Calculated properties

[binary-encounter-Bethe (BEB) theory on G0W0 levels//ωB97X-D3(BJ)] gaseous Ta(NtBu)(NEt2)2, name: (tert-butylimido)bis(diethylamido)tantalum (remark: not checked against measurements): ⟨σ_ion v⟩ for Maxwellian electrons at kT_e = 2 eV = 2.5e-15 m³/s, ⟨σ_ion v⟩ for Maxwellian electrons at kT_e = 3 eV = 1.5e-14 m³/s, ⟨σ_ion v⟩ for Maxwellian electrons at kT_e = 5 eV = 7.9e-14 m³/s, ⟨σ_ion v⟩ for Maxwellian electrons at kT_e = 10 eV = 3.7e-13 m³/s